{"formula": "C", "sg": "Fd-3m", "case": "N on C's site next to O on C's site, charge 0, spin 1/2, about Cs symmetry, nucleus: C with 3 C at 1.47 to 1.49 Å, with the most spin", "xc": "hybrid DFT (HSE06)", "principal ¹³C hyperfine value (smallest in size) [MHz]": 99.0, "principal ¹³C hyperfine value (middle in size) [MHz]": 99.1, "principal ¹³C hyperfine value (largest in size) [MHz]": 331, "core-polarization part of the isotropic ¹³C hyperfine coupling [MHz]": -92.7}
{"formula": "4H-SiC", "case": "complex formed by a substitutional phosphorus impurity at the carbon site and a substitutional titanium impurity at the silicon site (P_C–Ti_Si), 4H polytype, charge 0, spin 1/2, on the quasi-cubic site of C and the quasi-cubic site of Si, about Cs symmetry, nucleus: C with 3 Si at 1.83 to 1.86 Å and 1 Ti at 1.97 Å, 1.97 Å from the atom with the most spin", "xc": "hybrid DFT (HSE06)", "remark": "not fully relaxed", "principal ¹³C hyperfine value (smallest in size) [MHz]": -7.56, "principal ¹³C hyperfine value (middle in size) [MHz]": -9.45, "principal ¹³C hyperfine value (largest in size) [MHz]": -10.4, "core-polarization part of the isotropic ¹³C hyperfine coupling [MHz]": 2.74}